DFT results

Al(CH3)F2 adsorbed on Al/Co-terminated CoAl(110) by rev-vdW-DF2 (remark: some starts fell apart, so it may be short-lived) → zero-point energy change on adsorption (ΔZPE) 0.01 eV, net Bader charge of the adsorbate -0.36 e, work function change upon adsorption at one adsorbate per 0.91 nm² 0.09 eV, harmonic ν_max of the adsorbate 3010 cm^-1
SiH₃CH₃ on Ru/Si-terminated RuSi(110) (CsCl prototype) by rev-vdW-DF2 → zero-point energy change on adsorption (ΔZPE) -0.01 eV, net Bader charge of the adsorbate 0.10 e, work function change upon adsorption at one adsorbate per 0.97 nm² -0.47 eV, harmonic ν_max of the adsorbate 3020 cm^-1
cyclo[CH2CH2CH2CH2CHCH] adsorbed on W(110) by rev-vdW-DF2 → zero-point energy change on adsorption (ΔZPE) -0.09 eV, net Bader charge of the adsorbate -0.81 e, work function change upon adsorption at one adsorbate per 1.14 nm² -0.90 eV, harmonic ν_max of the adsorbate 2979 cm^-1
HN(CH3)2 adsorbed on Si-terminated IrSi(011) (axes b < a < c) by rev-vdW-DF2 → zero-point energy change on adsorption (ΔZPE) 0.09 eV, net Bader charge of the adsorbate 0.00 e, work function change upon adsorption at one adsorbate per 1.57 nm² -0.89 eV, harmonic ν_max of the adsorbate 3277 cm^-1
iPr-dad adsorbed on Ni/Si-terminated NiSi(111), iPr-dad: 1,4-diisopropyl-1,4-diazabutadiene by rev-vdW-DF2 (remark: the surface itself rearranges) → zero-point energy change on adsorption (ΔZPE) 0.05 eV, net Bader charge of the adsorbate -2.47 e, work function change upon adsorption at one adsorbate per 1.54 nm² -0.87 eV, harmonic ν_max of the adsorbate 3016 cm^-1
CH3NCNCH3 adsorbed on Si-terminated CoSi2(111) by rev-vdW-DF2 → zero-point energy change on adsorption (ΔZPE) 0.07 eV, net Bader charge of the adsorbate -1.24 e, work function change upon adsorption at one adsorbate per 1.12 nm² -1.02 eV, harmonic ν_max of the adsorbate 3034 cm^-1
CF₄* on Ir(111) by rev-vdW-DF2 → zero-point energy change on adsorption (ΔZPE) 0.02 eV, net Bader charge of the adsorbate -0.04 e, work function change upon adsorption at one adsorbate per 1.03 nm² -0.07 eV, harmonic ν_max of the adsorbate 1189 cm^-1
CH3CH2CH2CH3 adsorbed on Al-terminated θ-CuAl2(001) by rev-vdW-DF2 → zero-point energy change on adsorption (ΔZPE) 0 eV, net Bader charge of the adsorbate -0.08 e, work function change upon adsorption at one adsorbate per 1.46 nm² -0.12 eV, harmonic ν_max of the adsorbate 3000 cm^-1